Computed values

| Crystal | Space group | Theory | Result |
|---|---|---|---|
| Mg4Au3Sb | I4/mmm | GGA-PBEsol | bulk modulus 77 GPa |
| LaCrSe3 | R-3 | r²SCAN | net moment 0.00 μB per atom |